DFT results

Task: estimate the r²SCAN ΔSCF on r²SCAN+rVV10 geometries result for a surface O atom (bonded to H and Si, and to Hf of the adsorbate; 0.2 Å below the adsorbate-free surface's top heavy atom) beside the adsorbed product of the step Ga-O-H* + HfCl4 → Ga-O-HfCl3* + HCl (earlier: GaMe3 binds at O-H and loses Me as CH4, then H2O replaces the grafted group's Me with OH, releasing CH4 (twice)) on α-cristobalite SiO2(101) with 4.9 single silanols per nm² (coverage 0.61 per nm²) (remark: its lab check passed, but had no case like this; the product may have lower forms).
Answer: O 1s binding energy (referenced to the vacuum level of the adsorbate-free surface, calibrated to one measured line) 539.02 eV, ΔBE(O 1s) vs. the substrate peak 1.05 eV, initial-state term of ΔE_B(O 1s) relative to the substrate line 1.04 eV and final-state relaxation term in BE(O 1s) − BE(substrate O 1s) 0.01 eV